tetragonal Pb3Pt4Y2Zn in P-4m2, #115 (on the lattice of Y2Pt4ZnGa3) was studied in DFT-PBEsol, where its calculated band gap Eg equals 0.00 eV.

tetragonal Mg4MnPd5 in P4/mmm, #123 was studied in DFT-PBEsol (remark: not the ground state), where its atomic volume equals 15.3 Å³ per atom.

triclinic MgMn2NbO6 in P1, #1 was studied in DFT-PBEsol, where its conduction-band effective mass equals 2.18 mₑ.

trigonal Ba3CoIr2La6 in P-31m, #162 was studied in mBEEF, where its DOS within ~0.4 eV of EF equals 1.026 states/eV per atom.